Computed values

| Formula | Symmetry | Functional | Result |
|---|---|---|---|
| Ti2CH2 | P-3m1 | DFT-r2SCAN | calculated density 4.39 g/cm3; formation energy ΔEcp relative to the most competing phases -119 meV atom⁻¹; cohesive energy per atom 5.17 eV atom⁻¹; density of states at the Fermi level 0.17 per eV per atom |
| V3Cr3Si2 | R32 | DFT-r2SCAN | bulk elastic modulus 239 GPa |